Relaxed structures from a DFT study of these cases, among others:
- a bilayer of SnSSe (S-Sn-Se from the bottom) on HfSe2 in AbC AcB stacking; sites lettered from the bottom, anions in capitals, strained to a common lattice
- a bilayer of SnSSe (S-Sn-Se from the bottom) on HfSe2 in AbC BaC stacking; sites lettered from the bottom, anions in capitals, strained to a common lattice
- a bilayer of SnSSe (S-Sn-Se from the bottom) on HfSe2 midway between AbC AcB and AbC BaC stacking; sites lettered from the bottom, anions in capitals, strained to a common lattice
- a bilayer of SnSSe (S-Sn-Se from the bottom) on HfSe2 in AbC CbA stacking; sites lettered from the bottom, anions in capitals, strained to a common lattice
- a bilayer of SnSSe (S-Sn-Se from the bottom) on HfSe2 sliding from AbC AcB to AbC BaC stacking; sites lettered from the bottom, anions in capitals, strained to a common lattice
- a bilayer of SnSSe (S-Sn-Se from the bottom) on HfSe2 with its upper layer shifted 1/6 of the cell's long diagonal from AbC CbA stacking; sites lettered from the bottom, anions in capitals, strained to a common lattice
- a bilayer of SnSSe (S-Sn-Se from the bottom) on HfSe2 with its upper layer shifted 5/12 of the cell's long diagonal from AbC CbA stacking; sites lettered from the bottom, anions in capitals, strained to a common lattice
- a bilayer of SnSSe (S-Sn-Se from the bottom) on HfSe2 with its upper layer shifted 7/12 of the cell's long diagonal from AbC CbA stacking; sites lettered from the bottom, anions in capitals, strained to a common lattice

They can include metastable forms, forms that only their symmetry keeps from distorting, and reference structures, such as a clean host or a free molecule. Many lattices were held, and may come from another functional.

A free-standing sheet (1 Hf, 1 S, 3 Se and 1 Sn atoms), relaxed in r2SCAN+rVV10:
6
Lattice="3.2409 -1.8711 0 3.2409 1.8711 0 0 0 24" pbc="T T F"
Se 0 0 7.047
Hf 2.161 0 8.608
Se 4.321 0 10.169
S 4.321 0 13.91
Sn 2.161 0 15.356
Se 0 0 16.955

A free-standing sheet (1 Hf, 1 S, 3 Se and 1 Sn atoms), relaxed in r2SCAN+rVV10 with the layers' lateral shift held:
6
Lattice="3.2409 -1.8711 0 3.2409 1.8711 0 0 0 24" pbc="T T F"
Se 0.001 0 7.186
Hf 2.163 0 8.747
Se 4.318 0 10.308
S 5.41 0 13.771
Sn 3.238 0 15.218
Se 1.075 0 16.815

A free-standing sheet (1 Hf, 1 S, 3 Se and 1 Sn atoms), relaxed in r2SCAN+rVV10:
6
Lattice="3.2409 -1.8711 0 3.2409 1.8711 0 0 0 24" pbc="T T F"
Se 0 0 7.375
Hf 2.161 0 8.937
Se 4.321 0 10.498
S 0 0 13.582
Sn 4.321 0 15.028
Se 2.161 0 16.625

A free-standing sheet (1 Hf, 1 S, 3 Se and 1 Sn atoms), relaxed in r2SCAN+rVV10 with the layers' lateral shift held:
6
Lattice="3.2409 -1.8711 0 3.2409 1.8711 0 0 0 24" pbc="T T F"
Se 6.481 0 7.342
Hf 2.16 0 8.904
Se 4.323 0 10.465
S 0.539 0 13.615
Sn 4.862 0 15.061
Se 2.701 0 16.658

A free-standing sheet (1 Hf, 1 S, 3 Se and 1 Sn atoms), relaxed in r2SCAN+rVV10 with the layers' lateral shift held:
6
Lattice="3.2409 -1.8711 0 3.2409 1.8711 0 0 0 24" pbc="T T F"
Se 0 0 7.309
Hf 2.161 0 8.871
Se 4.321 0 10.432
S 1.084 0 13.648
Sn 5.4 0 15.094
Se 3.238 0 16.692

A free-standing sheet (1 Hf, 1 S, 3 Se and 1 Sn atoms), relaxed in r2SCAN+rVV10 with the layers' lateral shift held:
6
Lattice="3.2409 -1.8711 0 3.2409 1.8711 0 0 0 24" pbc="T T F"
Se 0 0 7.323
Hf 2.162 0 8.884
Se 4.32 0 10.446
S 1.627 0 13.634
Sn 5.94 0 15.08
Se 3.777 0 16.678

A free-standing sheet (1 Hf, 1 S, 3 Se and 1 Sn atoms), relaxed in r2SCAN+rVV10:
6
Lattice="3.2409 -1.8711 0 3.2409 1.8711 0 0 0 24" pbc="T T F"
Se 0 0 7.351
Hf 2.161 0 8.912
Se 4.321 0 10.474
S 2.161 0 13.606
Sn 0 0 15.052
Se 4.321 0 16.65

A free-standing sheet (1 Hf, 1 S, 3 Se and 1 Sn atoms), relaxed in r2SCAN+rVV10 with the layers' lateral shift held:
6
Lattice="3.2409 -1.8711 0 3.2409 1.8711 0 0 0 24" pbc="T T F"
Se -0.001 0 7.182
Hf 2.158 0 8.743
Se 4.325 0 10.304
S 3.231 0 13.775
Sn 1.084 0 15.221
Se 5.408 0 16.819

A free-standing sheet (1 S, 1 Se and 1 Sn atoms), relaxed in rev-vdW-DF2:
3
Lattice="3.2773 -1.879 0 3.2773 1.879 0 0 0 18" pbc="T T F"
S 0 0 7.459
Sn 2.185 0 8.922
Se 4.369 0 10.541

A free-standing sheet (1 S, 1 Se and 1 Sn atoms), relaxed in rev-vdW-DF2:
3
Lattice="3.244 -1.8729 0 3.244 1.8729 0 0 0 18" pbc="T T F"
S 0 0 7.451
Sn 2.163 0 8.922
Se 4.325 0 10.549

A free-standing sheet (1 Hf, 1 S, 3 Se and 1 Sn atoms), relaxed in rev-vdW-DF2:
6
Lattice="3.244 -1.8729 0 3.244 1.8729 0 0 0 24" pbc="T T F"
Se 0 0 7.057
Hf 2.163 0 8.635
Se 4.325 0 10.211
S 4.325 0 13.841
Sn 2.163 0 15.316
Se 0 0 16.944

A free-standing sheet (1 Hf, 1 S, 3 Se and 1 Sn atoms), relaxed in rev-vdW-DF2 with the layers' lateral shift held:
6
Lattice="3.244 -1.8729 0 3.244 1.8729 0 0 0 24" pbc="T T F"
Se 0 0 7.19
Hf 2.167 0 8.768
Se 4.321 0 10.344
S 5.416 0 13.708
Sn 3.24 0 15.183
Se 1.075 0 16.811

A free-standing sheet (1 Hf, 1 S, 3 Se and 1 Sn atoms), relaxed in rev-vdW-DF2:
6
Lattice="3.244 -1.8729 0 3.244 1.8729 0 0 0 24" pbc="T T F"
Se 0 0 7.383
Hf 2.163 0 8.961
Se 4.325 0 10.538
S 0 0 13.516
Sn 4.325 0 14.99
Se 2.163 0 16.616

A free-standing sheet (1 Hf, 1 S, 3 Se and 1 Sn atoms), relaxed in rev-vdW-DF2 with the layers' lateral shift held:
6
Lattice="3.244 -1.8729 0 3.244 1.8729 0 0 0 24" pbc="T T F"
Se 6.487 0 7.347
Hf 2.162 0 8.925
Se 4.327 0 10.502
S 0.54 0 13.551
Sn 4.867 0 15.026
Se 2.703 0 16.653

A free-standing sheet (1 Hf, 1 S, 3 Se and 1 Sn atoms), relaxed in rev-vdW-DF2 with the layers' lateral shift held:
6
Lattice="3.244 -1.8729 0 3.244 1.8729 0 0 0 24" pbc="T T F"
Se -0.001 0 7.316
Hf 2.164 0 8.893
Se 4.325 0 10.471
S 1.087 0 13.582
Sn 5.405 0 15.057
Se 3.24 0 16.684

A free-standing sheet (1 Hf, 1 S, 3 Se and 1 Sn atoms), relaxed in rev-vdW-DF2 with the layers' lateral shift held:
6
Lattice="3.244 -1.8729 0 3.244 1.8729 0 0 0 24" pbc="T T F"
Se -0.001 0 7.332
Hf 2.165 0 8.909
Se 4.323 0 10.487
S 1.63 0 13.566
Sn 5.945 0 15.041
Se 3.779 0 16.668

A free-standing sheet (1 Hf, 1 S, 3 Se and 1 Sn atoms), relaxed in rev-vdW-DF2:
6
Lattice="3.244 -1.8729 0 3.244 1.8729 0 0 0 24" pbc="T T F"
Se 0 0 7.357
Hf 2.163 0 8.933
Se 4.325 0 10.512
S 2.163 0 13.542
Sn 0 0 15.016
Se 4.325 0 16.644

A free-standing sheet (1 Hf, 1 S, 3 Se and 1 Sn atoms), relaxed in rev-vdW-DF2 with the layers' lateral shift held:
6
Lattice="3.244 -1.8729 0 3.244 1.8729 0 0 0 24" pbc="T T F"
Se 0 0 7.189
Hf 2.158 0 8.766
Se 4.33 0 10.343
S 3.231 0 13.71
Sn 1.086 0 15.185
Se 5.415 0 16.813

A free-standing sheet (1 S, 1 Se and 1 Sn atoms), relaxed in optB86b-vdW:
3
Lattice="3.2711 -1.8754 0 3.2711 1.8754 0 0 0 18" pbc="T T F"
S 0 0 7.459
Sn 2.181 0 8.922
Se 4.361 0 10.541

A free-standing sheet (1 S, 1 Se and 1 Sn atoms), relaxed in optB86b-vdW:
3
Lattice="3.2385 -1.8697 0 3.2385 1.8697 0 0 0 18" pbc="T T F"
S 0 0 7.451
Sn 2.159 0 8.922
Se 4.318 0 10.549

A free-standing sheet (1 Hf, 1 S, 3 Se and 1 Sn atoms), relaxed in optB86b-vdW:
6
Lattice="3.2385 -1.8697 0 3.2385 1.8697 0 0 0 24" pbc="T T F"
Se 0 0 7.054
Hf 2.159 0 8.634
Se 4.318 0 10.213
S 4.318 0 13.843
Sn 2.159 0 15.319
Se 0 0 16.947

A free-standing sheet (1 Hf, 1 S, 3 Se and 1 Sn atoms), relaxed in optB86b-vdW with the layers' lateral shift held:
6
Lattice="3.2385 -1.8697 0 3.2385 1.8697 0 0 0 24" pbc="T T F"
Se 0 0 7.186
Hf 2.163 0 8.766
Se 4.314 0 10.345
S 5.407 0 13.712
Sn 3.235 0 15.187
Se 1.073 0 16.815

A free-standing sheet (1 Hf, 1 S, 3 Se and 1 Sn atoms), relaxed in optB86b-vdW:
6
Lattice="3.2385 -1.8697 0 3.2385 1.8697 0 0 0 24" pbc="T T F"
Se 0 0 7.376
Hf 2.159 0 8.956
Se 4.318 0 10.536
S 0 0 13.523
Sn 4.318 0 14.997
Se 2.159 0 16.624

A free-standing sheet (1 Hf, 1 S, 3 Se and 1 Sn atoms), relaxed in optB86b-vdW with the layers' lateral shift held:
6
Lattice="3.2385 -1.8697 0 3.2385 1.8697 0 0 0 24" pbc="T T F"
Se 6.476 0 7.34
Hf 2.159 0 8.921
Se 4.319 0 10.5
S 0.539 0 13.558
Sn 4.858 0 15.032
Se 2.699 0 16.66

A free-standing sheet (1 Hf, 1 S, 3 Se and 1 Sn atoms), relaxed in optB86b-vdW with the layers' lateral shift held:
6
Lattice="3.2385 -1.8697 0 3.2385 1.8697 0 0 0 24" pbc="T T F"
Se -0.001 0 7.309
Hf 2.16 0 8.889
Se 4.318 0 10.469
S 1.085 0 13.589
Sn 5.396 0 15.063
Se 3.235 0 16.691

A free-standing sheet (1 Hf, 1 S, 3 Se and 1 Sn atoms), relaxed in optB86b-vdW with the layers' lateral shift held:
6
Lattice="3.2385 -1.8697 0 3.2385 1.8697 0 0 0 24" pbc="T T F"
Se 0 0 7.325
Hf 2.162 0 8.905
Se 4.316 0 10.485
S 1.627 0 13.573
Sn 5.935 0 15.048
Se 3.773 0 16.675

A free-standing sheet (1 Hf, 1 S, 3 Se and 1 Sn atoms), relaxed in optB86b-vdW:
6
Lattice="3.2385 -1.8697 0 3.2385 1.8697 0 0 0 24" pbc="T T F"
Se 0 0 7.35
Hf 2.159 0 8.93
Se 4.318 0 10.511
S 2.159 0 13.548
Sn 0 0 15.022
Se 4.318 0 16.65

A free-standing sheet (1 Hf, 1 S, 3 Se and 1 Sn atoms), relaxed in optB86b-vdW with the layers' lateral shift held:
6
Lattice="3.2385 -1.8697 0 3.2385 1.8697 0 0 0 24" pbc="T T F"
Se 0 0 7.184
Hf 2.154 0 8.764
Se 4.323 0 10.343
S 3.225 0 13.714
Sn 1.084 0 15.189
Se 5.406 0 16.817

A free-standing sheet (1 S, 1 Se and 1 Sn atoms), relaxed in LDA:
3
Lattice="3.2233 -1.848 0 3.2233 1.848 0 0 0 18" pbc="T T F"
S 0.001 0 7.479
Sn 2.149 0 8.924
Se 4.297 0 10.521

A free-standing sheet (1 S, 1 Se and 1 Sn atoms), relaxed in LDA:
3
Lattice="3.1915 -1.8426 0 3.1915 1.8426 0 0 0 18" pbc="T T F"
S 0 0 7.47
Sn 2.128 0 8.924
Se 4.255 0 10.53

A free-standing sheet (1 Hf, 1 S, 3 Se and 1 Sn atoms), relaxed in LDA:
6
Lattice="3.1915 -1.8426 0 3.1915 1.8426 0 0 0 24" pbc="T T F"
Se 0 0 7.138
Hf 2.128 0 8.7
Se 4.255 0 10.262
S 4.255 0 13.797
Sn 2.128 0 15.257
Se 0 0 16.863

A free-standing sheet (1 Hf, 1 S, 3 Se and 1 Sn atoms), relaxed in LDA with the layers' lateral shift held:
6
Lattice="3.1915 -1.8426 0 3.1915 1.8426 0 0 0 24" pbc="T T F"
Se 0 0 7.279
Hf 2.131 0 8.842
Se 4.253 0 10.403
S 5.327 0 13.656
Sn 3.189 0 15.116
Se 1.059 0 16.722

A free-standing sheet (1 Hf, 1 S, 3 Se and 1 Sn atoms), relaxed in LDA:
6
Lattice="3.1915 -1.8426 0 3.1915 1.8426 0 0 0 24" pbc="T T F"
Se 0 0 7.492
Hf 2.128 0 9.055
Se 4.255 0 10.619
S 0 0 13.442
Sn 4.255 0 14.902
Se 2.128 0 16.507

A free-standing sheet (1 Hf, 1 S, 3 Se and 1 Sn atoms), relaxed in LDA with the layers' lateral shift held:
6
Lattice="3.1915 -1.8426 0 3.1915 1.8426 0 0 0 24" pbc="T T F"
Se 6.382 0 7.455
Hf 2.128 0 9.017
Se 4.256 0 10.581
S 0.532 0 13.48
Sn 4.788 0 14.94
Se 2.659 0 16.545

A free-standing sheet (1 Hf, 1 S, 3 Se and 1 Sn atoms), relaxed in LDA with the layers' lateral shift held:
6
Lattice="3.1915 -1.8426 0 3.1915 1.8426 0 0 0 24" pbc="T T F"
Se 6.382 0 7.418
Hf 2.13 0 8.98
Se 4.254 0 10.544
S 1.07 0 13.516
Sn 5.318 0 14.976
Se 3.187 0 16.582

A free-standing sheet (1 Hf, 1 S, 3 Se and 1 Sn atoms), relaxed in LDA with the layers' lateral shift held:
6
Lattice="3.1915 -1.8426 0 3.1915 1.8426 0 0 0 24" pbc="T T F"
Se 6.382 0 7.431
Hf 2.131 0 8.992
Se 4.253 0 10.557
S 1.604 0 13.504
Sn 5.849 0 14.964
Se 3.718 0 16.57

A free-standing sheet (1 Hf, 1 S, 3 Se and 1 Sn atoms), relaxed in LDA:
6
Lattice="3.1915 -1.8426 0 3.1915 1.8426 0 0 0 24" pbc="T T F"
Se 0 0 7.454
Hf 2.128 0 9.014
Se 4.255 0 10.581
S 2.128 0 13.481
Sn 0 0 14.94
Se 4.255 0 16.547

A free-standing sheet (1 Hf, 1 S, 3 Se and 1 Sn atoms), relaxed in LDA with the layers' lateral shift held:
6
Lattice="3.1915 -1.8426 0 3.1915 1.8426 0 0 0 24" pbc="T T F"
Se 0.001 0 7.275
Hf 2.124 0 8.837
Se 4.258 0 10.4
S 3.18 0 13.66
Sn 1.067 0 15.12
Se 5.327 0 16.726

A free-standing sheet (1 Hf, 1 S, 3 Se and 1 Sn atoms), relaxed in r2SCAN+rVV10 with the layers' lateral shift held:
6
Lattice="3.2409 -1.8711 0 3.2409 1.8711 0 0 0 24" pbc="T T F"
Se 3.241 1.87 7.254
Hf 2.161 -0.002 8.816
Se 4.321 0.004 10.377
S 1.083 0.458 13.702
Sn 5.401 0.471 15.148
Se 3.239 0.475 16.746
